Simulation summary

Compound, System, Functional, Remark, "SD over samples of E_f,min + Em,LR, q = +1 [eV]"
H interstitial in amorphous Sn-Zn-O (Sn:Zn = 1:1), "EF − E_CBM = 0, Δμ = 0 with respect to ½H₂", HSE06 (relaxed in HSE06), "a learned potential made the glass; the activation energy is too high, to judge by measurements on In-Ga-Zn oxides", 0.08
interstitial H in amorphous In2O3 (in cells of 150 atoms), "Fermi level at the conduction band minimum, against ½H2", HSE06 (relaxed in HSE06), "a learned potential made the glass; the activation energy is too high, to judge by measurements on In-Ga-Zn oxides", 0.07